Computed values

single Sr atom on S-deficient freestanding monolayer 1H-TaS2, one S atom removed from the top surface was studied in rev-vdW-DF2 (remark: the same calculation in r2SCAN+rVV10 missed its lab check; a site away from the opening is lower), where its binding energy (at its deepest site, against the free atom, positive if bound) equals 4.15 eV, its energy relative to bulk Sr (at its deepest site) equals -2.57 eV and its energy relative to an adatom on the pristine sheet (at its deepest site) equals 0.59 eV.
interstitial B at the Σ7 (321)[-111] symmetric tilt grain boundary in bcc W (1 B/(0.38 nm² GB), tension ⊥ GB, T = 0 K, fixed lateral cell, 60-site bicrystal, min. width 5.5 Å, GB–GB distance 13 Å, ε vs. clean bicrystal length, tension > 0) was studied in PBEsol, where its normal stress (at 15.75% strain) equals 39.1 GPa.
Within transition-state theory on r²SCAN-D4//PBE0-D3(BJ), the gas-phase reaction InH2(NHMe) → InH3 + HN=CH2 (remark: not checked against measurements; the saddle lies below the separated products) is found to have a log10 of the high-pressure rate constant in s⁻¹ (200 °C) of -1.6, a log10 of the high-pressure rate constant in s⁻¹ (300 °C) of 1.0 and a log10 of the high-pressure rate constant in s⁻¹ (400 °C) of 2.8.
the gas-phase reaction Nb(NtBu)(NEt2)3 → Nb(NtBu)(NEt2)2 + NEt2 was studied in a collision-limit estimate on ωB97M(2)//PBE0-D3(BJ) (remark: not checked against measurements), where its log10 of an upper bound on the high-pressure rate constant in s⁻¹ (200 °C) equals -18.1, its log10 of an upper bound on the high-pressure rate constant in s⁻¹ (300 °C) equals -11.3 and its log10 of an upper bound on the high-pressure rate constant in s⁻¹ (400 °C) equals -6.5.
the Te(CF3)⁻ + CF3⁺ ion-pair channel of gas-phase Te(CF3)2 under electron impact was studied in r²SCAN-D4//ωB97X-D3(BJ) (remark: not checked against measurements), where its thermochemical threshold energy at 0 K equals 8.60 eV.
N_i in Al6Re (Cmcm) was studied in PBEsol + defect scattering theory (remark: not checked against measurements; only the initial slope, as a whole at.% may add far less), where its residual resistivity in the dilute limit (averaged over directions) equals 44.9 μΩ cm per at.%.
Within r²SCAN ΔSCF on r²SCAN+rVV10 geometries, a surface Rh atom (bonded to 9 Rh, and to Cl of the adsorbate; level with the adsorbate-free surface's top heavy atom; one of 6 alike) beside the adsorbed product of the step MoO2Cl* → MoO2* + Cl* (earlier: MoO2Cl2 dissociates at its bond to Cl) on bare Rh(111) (coverage 1.01 per nm²) (remark: its lab check passed, but had no case like this; the product may have lower forms) is found to have a core-level Rh 3d5/2 binding energy (from the Fermi level, calibrated to one measured line) of 306.91 eV, a core-level Rh 3d5/2 binding-energy shift (relative to the substrate's own line) of -0.31 eV, an initial-state part of the Rh 3d5/2 shift (relative to the substrate's own line) of -0.37 eV and a final-state (screening) part of the Rh 3d5/2 shift (relative to the substrate's own line) of 0.06 eV.
an unsupported 6-cation-layer HfO2 (101) slab cleaved from the tetragonal P42/nmc phase (indexed on a 3.6 × 3.6 × 5.2 Å cell, bare, doped with 1 Nb for Hf and 1 N for O per 45 Å² cell, dopants in the second cation layer) was studied in r²SCAN+rVV10 (remark: this method missed its lab check; the doped film is only metastable; the doped film is only metastable with the dopants in the middle), where its segregation energy from the film's middle (negative if favorable) equals -0.115 eV per Nb.